First-principles data

GLLB-SC predicts that Ba2SrAs2 (space group P-3m1) has a direction-averaged hole mass m_h (harmonic mean) of 0.491 m_e.
r2SCAN+D3(BJ) gives Al₂Zn₂S₂Se₃ (space group P-3m1) a direction-averaged hole mass m_h (harmonic mean) of 0.536 m_e.
r2SCAN gives TaLi₃Te₄ (space group P-43m) a direction-averaged hole mass m_h (harmonic mean) of 1.195 m_e.
AM05 predicts that Zn₄Mg₃Te₇ (space group R3m) has a direction-averaged hole mass m_h (harmonic mean) of 0.287 m_e.
rVV10 gives RbCsIBr (space group Imm2) a direction-averaged hole mass m_h (harmonic mean) of 1.225 m_e.
TASK predicts that InPS₃ (space group Cmc2₁) has a direction-averaged hole mass m_h (harmonic mean) of 0.588 m_e.
r2SCAN+rVV10 predicts that ZnMg₃Se₂Te₂ (space group Amm2) (remark: doubtful) has a direction-averaged hole mass m_h (harmonic mean) of 0.426 m_e.
PBEsol predicts that MgSbSe₂Br (space group C2/m) has a direction-averaged hole mass m_h (harmonic mean) of 1.181 m_e, a Voigt–Reuss–Hill shear modulus of 19.99 GPa, a VRH-averaged elastic modulus E of 49.57 GPa, a VRH Poisson's ratio of 0.240 and a polycrystalline longitudinal sound velocity of 3.414 km/s.
HSEsol gives Al₃Ga₄As₃Sb₄ (space group R3m) (remark: doubtful: the gap is so narrow that the bands may be inverted) a direction-averaged hole mass m_h (harmonic mean) of 0.143 m_e.
optPBE-vdW gives NbTaBi₂O₈ (space group P2) a direction-averaged hole mass m_h (harmonic mean) of 0.892 m_e, a Voigt–Reuss–Hill shear modulus of 49.97 GPa, a VRH-averaged elastic modulus E of 130.3 GPa, a frequency of the highest optical mode at Γ in the computed cell of 730.6 cm-1, a mixing energy relative to BiNbO₄ and BiTaO₄ in the P2/c structure of 0.434 meV per atom and a VRH Poisson's ratio of 0.304.
PBEsol gives Zn2SiTe4 (space group I-42m) a direction-averaged hole mass m_h (harmonic mean) of 0.265 m_e, a Voigt–Reuss–Hill shear modulus of 18.84 GPa, a VRH-averaged elastic modulus E of 47.49 GPa, an elastic modulus C11 of 52.02 GPa, an elastic modulus C12 of 15.92 GPa and an elastic modulus C13 of 28.61 GPa.
TASK predicts that Ga6As5Sb (space group P3m1) has a direction-averaged hole mass m_h (harmonic mean) of 0.182 m_e.
vdW-DF3-opt1 gives CsMg4P3 (space group P4/mmm) a direction-averaged hole mass m_h (harmonic mean) of 0.684 m_e.
r2SCAN+D3(BJ)-ATM gives AgYO₂ (space group C2/m) (remark: doubtful) a direction-averaged hole mass m_h (harmonic mean) of 1.010 m_e.
PBEsol predicts that La₂SrF₈ (space group C2/m) (remark: doubtful) has a direction-averaged hole mass m_h (harmonic mean) of 1.824 m_e.
PBEsol gives ordered Zn₀.₆₂₅Hg₀.₃₇₅S (space group P3m1) a direction-averaged hole mass m_h (harmonic mean) of 0.314 m_e.
AM05 predicts that LuYNaF₇ (space group Amm2) (remark: doubtful) has a direction-averaged hole mass m_h (harmonic mean) of 3.172 m_e.
r2SCAN gives Y₄MgCaO₈ (space group Amm2) (remark: doubtful) a direction-averaged hole mass m_h (harmonic mean) of 1.536 m_e.
mBEEF predicts that ordered Mg₀.₂Zn₀.₈S (space group R-3m) has a direction-averaged hole mass m_h (harmonic mean) of 0.614 m_e.
HSE06 predicts that PtCs₂P₂ (space group Cmcm) (remark: doubtful) has a direction-averaged hole mass m_h (harmonic mean) of 1.114 m_e.
PBEsol+SOC gives HfSiC₂ (space group P3m1) a direction-averaged hole mass m_h (harmonic mean) of 0.892 m_e.
PBEsol gives Al₂MgGeO₆ (space group R3) a direction-averaged hole mass m_h (harmonic mean) of 2.069 m_e, a Voigt–Reuss–Hill shear modulus of 125.0 GPa, a VRH-averaged elastic modulus E of 313.1 GPa, an elastic modulus C11 of 401.3 GPa and an elastic modulus C12 of 147.3 GPa.
r2SCAN gives MgZn3TeSe3 (space group Pm) (remark: doubtful) a direction-averaged hole mass m_h (harmonic mean) of 0.494 m_e.
TASK gives CsAsN₂ (space group Fd-3m) (remark: doubtful) a direction-averaged hole mass m_h (harmonic mean) of 0.981 m_e.
r2SCAN gives SnB₂TiS₆ (space group R-3) a direction-averaged hole mass m_h (harmonic mean) of 0.425 m_e.
r2SCAN predicts that AlCsC₂S₅O (space group P1) (remark: doubtful) has a direction-averaged hole mass m_h (harmonic mean) of 0.946 m_e.
LDA gives InCdPSe (space group R3m) a direction-averaged hole mass m_h (harmonic mean) of 0.091 m_e.
r2SCAN gives OsNbLiSi (space group F-43m) a direction-averaged hole mass m_h (harmonic mean) of 0.471 m_e.
r2SCAN+D3(BJ)-ATM gives ScFrSe₂ (space group R-3m) a direction-averaged hole mass m_h (harmonic mean) of 0.430 m_e.
PBEsol gives AgPN₂ (space group I-42d) a direction-averaged hole mass m_h (harmonic mean) of 1.284 m_e, a Voigt–Reuss–Hill shear modulus of 84.12 GPa, a VRH-averaged elastic modulus E of 221.3 GPa, an elastic modulus C11 of 300.4 GPa and an elastic modulus C12 of 129.8 GPa.
AM05 gives Zn₄HgSe₄Te (space group Imm2) a direction-averaged hole mass m_h (harmonic mean) of 0.139 m_e.
mBEEF predicts that Lu₂TeH₄ (space group R-3m) (remark: doubtful: the cell isn't fully relaxed) has a direction-averaged hole mass m_h (harmonic mean) of 0.130 m_e.